NH2/H-terminated GaN(10-10) (NH2 on every top Ga, H on every top N) with 1.0 NH2 nm⁻² exchanged for F, 0.99 nm² cell by HSE06//r2SCAN+rVV10 => vacuum-level shift ΔE_vac from the unmodified surface, with the slab-interior potential as reference 0.31 eV
rearranged, initially bare monoclinic ZrO2(001) surface at an adsorbed HCl coverage of 11.2 nm⁻², 1.07 nm² cell by RPBE//r2SCAN+rVV10 (remark: a rebuilt layer, which a real surface needn't reach) => vacuum-level shift ΔE_vac from the unmodified surface, with the slab-interior potential as reference 1.23 eV
Cl-exchanged Ge(111):H (one H per top Ge atom) with 4.8 H per nm² converted to Cl, 1.25 nm² cell by r2SCAN+rVV10 (remark: this method missed its lab check on level shifts) => vacuum-level shift ΔE_vac from the unmodified surface, with the slab-interior potential as reference 1.37 eV
initially clean rutile SnO2(110) slab after H adsorption to 9.3 H per nm², 1.29 nm² cell by RPBE//r2SCAN+rVV10 (remark: a rebuilt layer, which a real surface needn't reach; sensitive to the slab's thickness) => vacuum-level shift ΔE_vac from the unmodified surface, with the slab-interior potential as reference -2.37 eV
initially bare GaAs(110), after adsorbing 11.8 F per nm², 1.35 nm² cell by rev-vdW-DF2//r2SCAN+rVV10 (remark: a rebuilt layer, which a real surface needn't reach; r2SCAN+rVV10 missed its lab check on level shifts) => vacuum-level shift ΔE_vac from the unmodified surface, with the slab-interior potential as reference 1.72 eV
initially bare InP(110), after adsorbing 1.4 Cl per nm², 1.47 nm² cell by RPBE//r2SCAN+rVV10 (remark: a rebuilt layer, which a real surface needn't reach; r2SCAN+rVV10 missed its lab check on level shifts) => vacuum-level shift ΔE_vac from the unmodified surface, with the slab-interior potential as reference 0.58 eV
S/Si(100), coverage 0.8 S nm⁻², adsorbed on the clean p(2×2) buckled-dimer reconstruction, 1.18 nm² cell by rev-vdW-DF2//r2SCAN+rVV10 (remark: r2SCAN+rVV10 missed its lab check on level shifts) => vacuum-level shift ΔE_vac from the unmodified surface, with the slab-interior potential as reference 0.07 eV
a rearranged form of hydroxylated hexagonal La2O3(0001), with OH, after replacing 5.0 OH per nm² by Br, 1.20 nm² cell by HSE06//r2SCAN+rVV10 (remark: a rebuilt layer, which a real surface needn't reach) => vacuum-level shift ΔE_vac from the unmodified surface, with the slab-interior potential as reference 2.45 eV
initially bare α-quartz SiO2(0001), closed by siloxane bridges, after replacing 4.9 O per nm² by S, 1.44 nm² cell by HSE06//r2SCAN+rVV10 => vacuum-level shift ΔE_vac from the unmodified surface, with the slab-interior potential as reference -0.03 eV
SrO-terminated tetragonal SrTiO3 (001), originally clean, after adsorbing 0.8 HF per square nanometre, 1.21 nm² cell by RPBE//r2SCAN+rVV10 => vacuum-level shift ΔE_vac from the unmodified surface, with the slab-interior potential as reference 0.53 eV
amorphous Si3N4 model with F and NH, rearranged, after 5.2 N per square nanometre were each replaced by 3 F, 1.16 nm² cell by RPBE//r2SCAN+rVV10 (remark: a rebuilt layer, which a real surface needn't reach; one patch of a glass that a learned potential made) => vacuum-level shift ΔE_vac from the unmodified surface, with the slab-interior potential as reference 0.99 eV
AlN(10-10) (one OH per top Al, one H per top N) after HCl adsorption of 6.5 nm⁻², 0.93 nm² cell by r2SCAN+rVV10 (remark: a rebuilt layer, which a real surface needn't reach; the starting surface has a lower form) => vacuum-level shift ΔE_vac from the unmodified surface, with the slab-interior potential as reference -0.81 eV